First-principles data

Cs2TlInSb2 [C2/c, monoclinic] was studied in r2SCAN+rVV10, where its crystallographic density Dx equals 5.70 g cm⁻³, its energy above the lowest-energy combination of other phases equals -5 meV per atom and its cohesive energy equals 2.50 eV atom⁻¹.